Simulation summary

1. amorphous Al2O3 with 7.2 OH/nm², MoCl5 adsorbed on a full inhibitor layer of acetic acid (bound by AcOH + OH* → C2H3O2* + H2O; 5.4 per nm²), 1.11 nm² of surface per supercell: transition-state theory on rev-vdW-DF2//r2SCAN+rVV10 (remark: not checked against measurements; one patch of a glass that a learned potential made; the reference layer relaxed to a lower form; the slab has a lower form; with estimated vibrations) Arrhenius parameter Ea of molecular desorption at 400 °C 0.84 eV, log10 of the molecular desorption rate constant in s⁻¹ at 250 °C 11.3, log10 of the molecular desorption rate constant in s⁻¹ at 400 °C 13.1